## Mg2Cd2HgSe5 (P3m1, trigonal)
PBE results
formation energy: -0.78 eV per atom

## PbGeO2 (P4/nmm)
LDA results
remark: doubtful: it includes the strain energy of another functional's geometry
formation energy: -1.25 eV per atom

## LiPb2O6I (Fm-3m)
MACE-MPA-0 (machine-learned potential) results
formation energy: -1.14 eV per atom

## GaAlBi2 (R3m)
PBE+D3 results
formation energy: 0.04 eV per atom

## In2GaP3 (I-4m2, tetragonal)
MACE-MPA-0 (machine-learned potential) results
formation energy: -0.28 eV per atom

## NbMoV2S8 (Pmmm)
PBE results
formation energy: -0.69 eV per atom

## CdGeSi2O7 (C2, monoclinic)
r²SCAN results
remark: doubtful: it includes the strain energy of another functional's geometry
formation energy: -2.36 eV per atom

## Pb2Ga (I4/mmm)
PBEsol results
formation energy: 0.05 eV per atom

## InGaAl2P4 (Cm)
LDA results
formation energy: -0.46 eV per atom

## InGaAl2O6 (R3, rhombohedral), R3 order with 62% unlike pairs
BLYP+D3 results
remark: doubtful: it includes the strain energy of another functional's geometry
formation energy: -2.51 eV per atom

## Pb2SrF6 (I4/mmm, tetragonal)
PBE results
formation energy: -2.74 eV per atom

## Pb2GeSn (Pmm2, orthorhombic)
PET-MAD-S 1.6 (machine-learned potential) results
formation energy: 0.17 eV per atom

## ScCu2InO4 (C2/m, monoclinic)
LDA results
formation energy: -1.94 eV per atom

## IrPdNi2Si4 (Pm, monoclinic)
PBE results
remark: doubtful: it includes the strain energy of another functional's geometry
formation energy: -0.52 eV per atom

## SnSi5 (P3m1)
MACE-MPA-0 (machine-learned potential) results
formation energy: 0.10 eV per atom

## InGa2P3 (C2221, orthorhombic)
PBEsol results
formation energy: -0.32 eV per atom

## AuAg3In2 (P-6m2, hexagonal)
PBEsol results
formation energy: -0.08 eV per atom

## Cr3Fe3Sn2 (Amm2, orthorhombic)
r2SCAN+rVV10 results
remark: doubtful: it includes the strain energy of another functional's geometry
formation energy: 0.29 eV per atom

## cubic FeBiO3
r²SCAN results
formation energy: -1.21 eV per atom

## antiperovskite ZnCNi3
PBE results
formation energy: -0.08 eV per atom

## MnPtIn (P63/mmc, hexagonal)
AM05 results
remark: doubtful: it includes the strain energy of another functional's geometry
formation energy: -0.13 eV per atom

## Pt3Pd3Sb2 (I-4m2, tetragonal)
AM05 results
remark: doubtful: it includes the strain energy of another functional's geometry
formation energy: -0.33 eV per atom

## SbNbF8 (Cmmm, orthorhombic)
PBE results
remark: doubtful: it includes the strain energy of another functional's geometry
formation energy: -2.67 eV per atom

## Zn3TeO6 (R3, rhombohedral)
LDA results
remark: doubtful: it includes the strain energy of another functional's geometry
formation energy: -1.61 eV per atom

## Mn3SnO (R-3m, rhombohedral)
r²SCAN results
remark: doubtful: it includes the strain energy of another functional's geometry
formation energy: -0.55 eV per atom

## TiFeCoNi (P4mm)
PBE results
formation energy: -0.18 eV per atom

## Lu2ScZn9 (P-3m1, trigonal)
PW91 results
remark: doubtful: it includes the strain energy of another functional's geometry
formation energy: -0.22 eV per atom

## Zr2TiN3 (C2/m), C2/m order with 50% unlike pairs
r²SCAN results
remark: doubtful: it includes the strain energy of another functional's geometry
formation energy: -1.93 eV per atom

## AuGaS2 (P4/nmm, tetragonal)
PBEsol results
remark: doubtful: it includes the strain energy of another functional's geometry
formation energy: -0.28 eV per atom

## Al3PAsSb (Imm2)
r2SCAN+rVV10 results
remark: doubtful: it includes the strain energy of another functional's geometry
formation energy: -0.47 eV per atom

## ZrHfN2 (P-6m2)
r2SCAN+rVV10 results
formation energy: -2.04 eV per atom

## V4GaO8 (F-43m, cubic)
SCAN results
remark: doubtful: it includes the strain energy of another functional's geometry
formation energy: -2.43 eV per atom